Calculated properties

When interstitial Na in H-free amorphous SiOC at 9% C (+1 charge state, Fermi level at the middle of the gap, averaged over supercells using the most stable site in each) is calculated with r²SCAN+rVV10 on r²SCAN geometries (remark: not checked against measurements; the glass is a bond-switching model), the solution energy (against bulk Na) is -1.87 eV and the solution energy (against a free Na atom) is -3.00 eV.

We ran PBE0-D3(BJ) on r²SCAN+rVV10 geometries on one CO molecule in a-SiCN:H with 21 at.% H (modeled as Si46N32C26H28) (energetically preferred site in one glass model, centered 2.65 Å from the nearest atom of the unperturbed network, closest approach C–H at 2.53 Å) (remark: not checked against measurements; the glass is a bond-switching model; for the intact gas, which may also react with the glass) and found that its solution energy (from the free gas, negative if bound) is -0.33 eV.